DFT results

monoclinic SbNb2VO10 (space group No. 6) was studied in revTPSS, where its calculated smallest direct gap equals 1.294 eV.
vacancy-ordered double perovskite Cs2TeCl6 (biaxial ε_∥ = +2%, (001) plane) was studied in GW (G₀W₀@PBE), where its calculated smallest direct gap equals 4.511 eV.
orthorhombic ordered Sn0.125Si0.375Ge0.5 (space group No. 38) was studied in rSCAN, where its calculated smallest direct gap equals 0.173 eV.
Within HSE, Na3As-type Na3Sb (lattice parameters set to Na3Bi values) is found to have a calculated smallest direct gap of 0.918 eV. Experiment gives Na3Sb (hexagonal, Na3As type, P63/mmc) a band gap of 1.1 eV (n-type).
LiH2N (space group Fddd) was studied in DFT-LDA, where its calculated smallest direct gap equals 3.332 eV.
tetragonal PbZn4S5 (space group No. 119) (lattice parameters set to CdZn4S5 values) was studied in GGA-PBE, where its calculated smallest direct gap equals 1.829 eV.
Within mBJ, marcasite-type FeSe2 (space group Pnnm) (+3% uniaxial strain along [001]) (remark: doubtful) is found to have a calculated smallest direct gap of 1.462 eV.
monoclinic CuGaCl4 (space group No. 10) (lattice parameters set to CuAlCl4 values) was studied in PBE0+D4, where its calculated smallest direct gap equals 3.043 eV.
monoclinic CaMgH4 (space group No. 11) was studied in WC, where its calculated smallest direct gap equals 2.997 eV.
Within HSE06@PBE, orthorhombic SnPbSi2O8 (space group No. 44) is found to have a calculated smallest direct gap of 3.032 eV.
rhombohedral LiSbS3 (space group No. 161) was studied in GGA-PBE, where its calculated smallest direct gap equals 0.575 eV.
Within GW (G₀W₀@LDA), SrTiO3 (space group P4mm) is found to have a calculated smallest direct gap of 3.909 eV. In the lab, SrTiO3 (cubic perovskite) shows a smallest direct gap of 3.75 eV (Γ-Γ).